Simulation summary

1. CsKAg2F6 (space group I422): LDA (remark: doubtful: it includes the strain energy of another functional's geometry) mixing energy relative to CsAgF3 and KAgF3 in the I4/mcm structure 3.325 meV/atom